Simulation summary

Task: estimate the r2SCAN result for the (10-10) surface of BaPd3Tl2 in P6mm.
Answer: electron work function 2.8 eV

Task: estimate the r2SCAN+rVV10 result for In1 La5 Se4 (3 1 0) in I4/m, #87.
Answer: electron work function 2.9 eV

Q: What does r2SCAN+rVV10 give for Ba1 Cu2 Pd3 (11-21) in P6/mmm, #191?
A: The electron work function is 3.8 eV.

Task: estimate the r2SCAN result for the (100) surface of Pd2Tl in Pnma.
Answer: electron work function 4.2 eV

Q: What does r2SCAN give for Ge1 H1 La1 Ni1 (0 0 1) in P4/nmm, #129 (no spin)?
A: The electron work function is 3.4 eV.

Task: estimate the r2SCAN result for the (112) surface of CaMgPd in Pnma.
Answer: electron work function 3.4 eV

Q: What does r2SCAN give for In1 N1 Sr2 (0 0 1) in Cmcm, #63?
A: The electron work function is 2.8 eV.

Q: What does r2SCAN+rVV10 give for the (011) surface of Cr3C2 in Cmcm?
A: The electron work function is 4.5 eV.

Task: estimate the r2SCAN result for Pt1 Zn4 (1 2 1) in I4/m, #87.
Answer: electron work function 4.7 eV

Q: What does r2SCAN give for Sc5 Te6 (1 0 -1) in C2/m, #12?
A: The electron work function is 3.6 eV.

Q: What does r2SCAN+rVV10 give for the (221) surface of L12 ScIr3 in Pm-3m?
A: The electron work function is 4.4 eV.

Q: What does r2SCAN give for the (11-1) surface of Pt3Ge in C2/m?
A: The electron work function is 5.2 eV.

Task: estimate the r2SCAN+rVV10 result for tetragonal WSi2 (1 0 3) in I4/mmm, #139.
Answer: electron work function 4.6 eV
When WSi2 (I4/mmm) is measured, the work function is 4.7 eV (approximate mid-value of reported values).

Q: What does r2SCAN+rVV10 give for antiperovskite La3SnC (2 1 0)?
A: The electron work function is 2.7 eV.

Q: What does r2SCAN give for the (11-22) surface of LaSi2 in P6/mmm?
A: The electron work function is 3.5 eV.

Task: estimate the r2SCAN result for the (211) surface of Ru2MoAl in Fm-3m.
Answer: electron work function 4.2 eV

Q: What does r2SCAN+rVV10 give for Bi2 Ca3 O1 (1 3 0) in Cmcm, #63?
A: The electron work function is 3.8 eV.

Task: estimate the r2SCAN+rVV10 result for Bi2 La5 Rh1 (0 0 1) in Pnma, #62.
Answer: electron work function 2.8 eV

Task: estimate the r2SCAN result for the (310) surface of SrMg8Al4 in I4/mmm.
Answer: electron work function 3.7 eV

Task: estimate the r2SCAN result for Al1 Ge3 Y2 (1 0 0) in Pnma, #62.
Answer: electron work function 4.1 eV

Task: estimate the r2SCAN+rVV10 result for Bi1 Ge1 La1 (1 5 1) in Cmcm, #63.
Answer: electron work function 4.0 eV

Q: What does r2SCAN give for Ag1 Au5 Ge1 (1 1 2) in P4/mmm, #123?
A: The electron work function is 5.0 eV.

Task: estimate the r2SCAN result for the (101) surface of Hf3Zr2Si4 in P41212.
Answer: electron work function 4.4 eV

Task: estimate the r2SCAN result for Bi1 Gd2 O2 (1 0 3) in I4/mmm, #139.
Answer: electron work function 3.3 eV

Task: estimate the r2SCAN result for O1 Sb3 Zr5 (11-22) in P63/mcm, #193.
Answer: electron work function 3.7 eV

Task: estimate the r2SCAN result for the (101) surface of MgCoAl4 in Pmma (no spin).
Answer: electron work function 4.0 eV

Task: estimate the LDA result for TiAl3-type TaGa3 (1 1 0).
Answer: electron work function 4.3 eV

Q: What does r2SCAN give for L12 TaIr3 (1 1 1) in Pm-3m, #221?
A: The electron work function is 5.3 eV.

Task: estimate the PBEsol result for Ge2 V1 (0001) in P6222, #180.
Answer: electron work function 4.4 eV

Q: What does r2SCAN+rVV10 give for Ge2 Rh3 Sr1 (30-31) in P6/mmm, #191?
A: The electron work function is 4.0 eV.

Q: What does r2SCAN give for the (001) surface of Fe4Ni5Zn in Pmmm?
A: The electron work function is 4.5 eV.

Task: estimate the r2SCAN result for S1 Sb1 Sc3 (3 3 -1) in C2/c, #15.
Answer: electron work function 3.4 eV